MgLaAg (P-62m): calculated and measured properties

Lattice constant c: calculated: r²SCAN 4.346 Å | measured: 4.37 Å (ZrNiAl type)
Lattice constant a: calculated: r²SCAN 7.854 Å | measured: 7.888 Å (ZrNiAl type); 7.853 Å (ZrNiAl type)